Computed values

With r2SCAN+rVV10 and r2SCAN, we obtain for KLaGeS4 in P2_1, No. 4 a largest shear thickness coupling k2 of 4.0 %, a largest clamped film e31f of 0.29 C/m² and a largest harvesting figure of 1.1 GPa.
Calculations on ordered Cd0.5Zn0.5Se in I-42d, No. 122 with r2SCAN+rVV10 and r2SCAN yield a largest shear thickness coupling k2 of 1.0 %, a largest clamped film e31f of 0.17 C/m² and a largest harvesting figure of 0.3 GPa.
With r2SCAN, we obtain for Na4Ga3Si3O12Cl in P-43n, No. 218 a largest shear thickness coupling k2 of 2.7 %, a largest clamped film e31f of 0.21 C/m² and a largest harvesting figure of 0.95 GPa.
Calculations on Sr6Sc2Al4O15 in C2 with r2SCAN yield a largest shear thickness coupling k2 of 1.5 %, a largest clamped film e31f of 0.30 C/m² and a largest harvesting figure of 0.57 GPa.
Calculations on AgCuF6 in P312, No. 149 with r2SCAN and HSE06 yield a largest shear thickness coupling k2 of 0.1 %, a largest clamped film e31f of 0.07 C/m² and a largest harvesting figure of 0.09 GPa.
With r2SCAN, we obtain for Cu3VTe2Se2 in Cmm2, No. 35 a largest shear thickness coupling k2 of 1.6 %, a largest clamped film e31f of 0.19 C/m² and a largest harvesting figure of 0.43 GPa.
With r2SCAN, we obtain for half-Heusler ThPtSn a largest shear thickness coupling k2 of 3.0 %, a largest clamped film e31f of 0.71 C/m² and a largest harvesting figure of 2.3 GPa.
With r2SCAN+U and HSE06, we obtain for huntite-type GdFe3(BO3)4 a largest shear thickness coupling k2 of 11.5 %, a largest clamped film e31f of 1.60 C/m² and a largest harvesting figure of 21.1 GPa.
With r2SCAN+rVV10 and r2SCAN, we obtain for Sr2ZnBiSb in Cmc2_1, No. 36 a largest shear thickness coupling k2 of 23.4 %, a largest clamped film e31f of 1.35 C/m² and a largest harvesting figure of 9.2 GPa.
Calculations on SrCa3Mn2O8 in P4mm, No. 99 with r2SCAN+U and HSE06 yield a largest shear thickness coupling k2 of 0.4 %, a largest clamped film e31f of 0.39 C/m² and a largest harvesting figure of 0.73 GPa.
With r2SCAN, we obtain for Zr2NiRuBi2 in I-42d, No. 122 a largest shear thickness coupling k2 of 3.2 %, a largest clamped film e31f of 0.87 C/m² and a largest harvesting figure of 3.0 GPa.
Calculations on Cu2MgTiS4 in I-42m, No. 121 with r2SCAN yield a largest shear thickness coupling k2 of 0.8 %, a largest clamped film e31f of 0.25 C/m² and a largest harvesting figure of 0.53 GPa.